DFT results

wurtzite zinc(II) oxide, vacancy on the O sublattice next to Li substituting for Zn, charge 0, spin 1/2, about Cs symmetry / DD-PBE0 on HSE06 geometries (remark: this charge is never the stable one) / total spin population on the Li atoms 0.05 electrons / total spin population on the O atoms 0.33 electrons / total spin population on the Zn atoms 0.62 electrons
silicon-I, Li interstitial next to a single vacancy, charge +1, spin 1, about C3v symmetry / r2SCAN on HSE06 geometries / total spin population on the Li atoms 0.29 electrons / total spin population on the Si atoms 1.71 electrons
rock-salt magnesia, vacancy on the O sublattice next to Li substituting for Mg, charge 0, spin 1/2, about C4v symmetry / DD-PBE0 on HSE06 geometries / total spin population on the Li atoms 0.08 electrons / total spin population on the Mg atoms 0.69 electrons / total spin population on the O atoms 0.23 electrons